an O vacancy near the interface of amorphous Al2O3 on SnO(001), 3.8 Å into the amorphous Al2O3 from interface 2, at a site bonded to 3 Al by HISS (remark: one site in one model; one charge is only metastable; a nearby site is lower; a lower state of another sort isn't counted; not converged with the cell's size; a lower structure may be missing; the same calculation in HSE06 missed its lab check) -> Fermi level position above the SnO VBM where the stable charge state changes between +2 and +1 -0.86 eV